First-principles data

YScO$_{3}$ (Ibca, #73), Y on the Sc site (Y$_{\mathrm{Sc}}$), site 8c at 0.46 0 0.25; DD-RSH-CAM; acceptor ionization energy (0/-1): 6.27 eV; E$_{c}$ − ε(0/-1): 0.68 eV
ZnInPS (R3m, #160), substitutional Sn on the In site (Sn$_{\mathrm{In}}$); DD-RSH-CAM (remark: further charges may be stable); ε(+1/0) − E$_{v}$: 1.94 eV; donor ionization energy (+1/0): 0.02 eV
ScI$_{3}$ (R-3, #148), substitutional Te on the I site (Te$_{\mathrm{I}}$); DFT-HSE06; ε(+1/0) − E$_{v}$: 0.79 eV; donor ionization energy (+1/0): 2.25 eV; acceptor ionization energy (0/-1): 1.44 eV; E$_{c}$ − ε(0/-1): 1.60 eV
ZnRh$_{2}$Se$_{4}$ (Fd-3m, #227), Se vacancy (V$_{\mathrm{Se}}$); DFT-HSE06; ε(-1/-2) − E$_{v}$: 1.32 eV; E$_{c}$ − ε(-1/-2): 0.01 eV
Ba3In2O6 (I4/mmm), In vacancy; DFT-HSE06; ε(+1/0) − E$_{v}$: 0.84 eV; donor ionization energy (+1/0): 1.26 eV
In$_{3}$GaN$_{4}$ (Cm, #8), H in an interstitial position (H$_{\mathrm{i}}$); r²SCAN with HSE06 band edges; ε(+1/0) − E$_{v}$: 1.00 eV; donor ionization energy (+1/0): 0.01 eV
Mg$_{3}$HgS$_{4}$ (Pmn2$_{1}$, #31), substitutional Li on the Hg site (Li$_{\mathrm{Hg}}$); r²SCAN with HSE06 band edges; acceptor ionization energy (0/-1): 0.96 eV; E$_{c}$ − ε(0/-1): 2.27 eV
beta-Si$_{3}$N$_{4}$, complex formed by O in an interstitial position and substitutional B on the Si site (O$_{\mathrm{i}}$–B$_{\mathrm{Si}}$); DFT-r2SCAN (remark: B_Si–O_i(0) can rearrange into a lower defect; B_Si–O_i can rearrange into a lower defect); acceptor ionization energy (0/-1): 0.58 eV
Sb$_{2}$Se$_{3}$ (C2/m, #12), substitutional Sn on the Sb site (Sn$_{\mathrm{Sb}}$), site 4i at 0.11 0 0.45; r²SCAN+rVV10 with HSE06 band edges; ε(+1/-1) − E$_{v}$: 0.12 eV; E$_{c}$ − ε(+1/-1): 0.71 eV
RbSn2(PO4)3 (R-3), N on O's site, site 18f at 0.09 0.86 0.7; r²SCAN with HSE06 band edges; ε(+1/0) − E$_{v}$: 1.39 eV; donor ionization energy (+1/0): 4.31 eV; acceptor ionization energy (0/-1): 3.16 eV; E$_{c}$ − ε(0/-1): 2.54 eV
GaAl$_{3}$N$_{4}$ (Pmn2$_{1}$, #31), N on the Al site (N$_{\mathrm{Al}}$), site 2a at 0 0.83 0.5; r²SCAN with HSE06 band edges; ε(+2/+1) − E$_{v}$: 1.18 eV; E$_{c}$ − ε(+2/+1): 3.79 eV; ε(+1/0) − E$_{v}$: 2.38 eV; donor ionization energy (+1/0): 2.58 eV; acceptor ionization energy (0/-1): 2.63 eV; E$_{c}$ − ε(0/-1): 2.34 eV
BiZn$_{2}$VO$_{6}$ (P-1, #2), vanadium on the Zn site, site 2i at 0.28 0.39 0.67; DFT-HSE06; acceptor ionization energy (0/-1): 3.05 eV; E$_{c}$ − ε(0/-1): 1.00 eV